Calculated properties

- pristine Ru(0001), reaction [C2H2N3]H* + Ru(EtCp)2 → [C2H2N3]Ru(EtCp)* + EtCpH (Ru(EtCp)2 = bis(ethylcyclopentadienyl)ruthenium) at a full inhibitor layer of 1,2,4-triazole (bound by triazole → C2H3N3*; 3.8 per nm²), less one molecule per cell,, 1.57 nm² supercell: optB88-vdW//r2SCAN+rVV10 (remark: not checked against measurements) energy of the adsorbed products relative to the separated reactants -0.10 eV
- pristine Mo(110), reaction MoCl5 → MoCl4* + Cl* at a full inhibitor layer of diethyl disulfide (bound by Et2S2 → 2 C2H5S*; 2.6 per nm²), less one molecule per cell,, 1.54 nm² supercell: rev-vdW-DF2//r2SCAN+rVV10 (remark: not checked against measurements; the inhibitors move aside, over an unknown barrier) energy of the adsorbed products relative to the separated reactants -6.25 eV